Computed values

compound	symmetry	method	volume [Å3/atom]
tetragonal YPd₅Hg₂ intermetallic	I4/mmm, no. 139	LDA	16.4
orthorhombic hafnium tantalum oxide HfTa₂O₇	Ima2, no. 46	r²SCAN	12.2
rhombohedral B₁₃C₂	R3̄m, no. 166	r²SCAN	7.4
RbY2AsTe2	P-3m1	r2SCAN+rVV10	32.0
monoclinic copper titanium vanadium oxide CuTiVO₆	P2₁, no. 4	r²SCAN	10.0
NaCa2NTe	P4/mmm	GGA-PBEsol	21.6
hexagonal tantalum copper carbide Ta₃CuC₂	P6₃/mmc, no. 194	r²SCAN	12.9
tetragonal lanthanum indium hydride La₂InH₂	I4/mmm, no. 139	r2SCAN+rVV10	21.1
tetragonal Ba₈Sb₂Se₅	I4/mmm, no. 139	HSE06+D3	39.6
monoclinic Li₈Ca₅MgSi₄N₁₂	P2/m, no. 10	r²SCAN	10.9
rhombohedral Sc₂ZrTlP₂S₂	R3̄m, no. 166	r²SCAN	20.8
tetragonal KNaSr₂Ti₂Ta₂N₈	P4/nmm, no. 129	r²SCAN	15.3